r2SCAN gives lanthanum on the vanadium site (La_V) in D022 VAl₃ [I4/mmm] (1 out of 9) a density of states within about 0.4 eV of the Fermi energy of 0.304 states/eV per atom.
DD-RSH-CAM predicts that 2H-CuAlO₂ [P6₃/mmc] has a calculated maximum gap around the Fermi energy of 4.420 eV and a calculated highest occupied to lowest unoccupied eigenvalue gap of 4.420 eV.